First-principles data

Crystal	Symmetry	Case	Theory	Energy relative to the unstrained structure [meV per atom]	Longitudinal stress in uniaxial tension (+) or compression (−) [GPa]
cubic BaSnO3	Pm-3m	+0.75% uniaxial strain along [110]	DFT-PBEsol	0.541	1.789